First-principles data

Crystal  System  Method  Remark  Mean reaction energy (from zero up to this coverage) [eV]  Mean reaction energy (from 0.9 per nm² up to this coverage) [eV]
Si(111), with one H on each top Si atom, after adsorbing 1.7 HCl per nm²  reaction HCl(g) → HCl(surface, split or whole), 1.15 nm² cell  HSE06//r²SCAN+rVV10  r2SCAN+rVV10 missed its lab check on metals; a rebuilt layer, which a real surface needn't reach  -0.11  -0.16